formula & space group & case & theory & remark & result \\
\hline
α-cristobalite SiO$_{2}$(101) surface with 4.9 single silanol groups per nm² & - & band of the Mo-N stretch of NH2 bonded to Mo (mixed with the motion of the slab's own bonds; one mode per cell) at the reacting site after the step O-MoOCl3* + NH3 → O-MoOCl2(NH2)* + HCl (earlier: MoOCl4 binds at O-H and loses Cl as HCl), 1.6 nm² supercell & r²SCAN+rVV10 & such values missed their lab check in r2SCAN+rVV10; the product may have lower forms; less sure, as it couples to atoms that were held & harmonic wavenumber 722 cm-1 \\
H-terminated Si(100)-(2×1) (one H per dimer atom) & - & band of the rock of CH3 bonded to N (the 2nd highest in wavenumber of 3 such; one mode per cell) at the reacting site after the step Si-H* + Mo(NtBu)2(NMe2)2 → Si-Mo(NtBu)2(NMe2)* + HNMe2, 1.2 nm² supercell & r²SCAN+rVV10 & the product may have lower forms & harmonic wavenumber 1137 cm-1; harmonic wavenumber with D in place of H 919 cm-1 \\
β-Si$_{3}$N$_{4}$(0001) functionalized with NH$_{2}$ at 6.0/nm² and NH at 6.0/nm² & - & band of the antisymmetric Si-N stretch of N bonded to Hf and two Si (one mode per cell) at the reacting site before the step N-HfCl(NH2)2* + NH3 → N-Hf(NH2)3* + HCl (earlier: HfCl4 binds at N-H and loses Cl as HCl, then NH3 replaces the grafted group's Cl with NH2, releasing HCl (twice)), 1.5 nm² supercell & GGA-PBEsol & such values missed their lab check in r2SCAN+rVV10 & harmonic wavenumber 1066 cm-1 \\
wurtzite GaN & P63mc & Li on Ga's site next to P on N's site, charge -2, C3v symmetry, local vibrational mode: the highest of 7, mostly of atoms other than the defect's Li & HSE06 at r²SCAN's lattice & may lie within the host's longitudinal optical band & harmonic wavenumber 776 cm-1 \\